crystal	symmetry	case	theory	remark	result
Zn<sub>2</sub>HgTe<sub>3</sub>	Cc, #9	Te-on-Hg antisite	r2SCAN+rVV10 with HSE06 band edges	-	emission FWHM at 300 K for electron capture in charge state +1 0.32 eV
Mg<sub>3</sub>(BO<sub>3</sub>)<sub>2</sub> (trimagnesium diborate)	Pnnm, #58	Cl-for-O substitution, Wyckoff position 8h (0.2, 0.7, 0.36)	r2SCAN with HSE06 band edges	-	spectral width of the emission at T = 300 K (h⁺ capture, initial q = -1) 1.14 eV
double perovskite barium indium niobate	-	La-for-Ba substitution	r2SCAN with HSE06 band edges	further charges may be stable	spectral width of the emission at T = 300 K (h⁺ capture, initial q = 0) 0.64 eV
AlZnPSe	R3m, #160	missing P atom	r2SCAN with HSE06 band edges	further charges may be stable	spectral width of the emission at T = 300 K (h⁺ capture, initial q = 0) 0.40 eV